[SCAN] CSi2O6 in C222 (remark: doubtful): hole mass (harmonic mean over directions) = 2.342 m_e
[GGA-PBE] CdHgCl4 in C2/m: hole mass (harmonic mean over directions) = 1.299 m_e
[optB88-vdW] GeSi2O6 in C222 (remark: doubtful): hole mass (harmonic mean over directions) = 3.062 m_e
[GGA-PBEsol] ScLu4LiS8 in F-43m: hole mass (harmonic mean over directions) = 0.668 m_e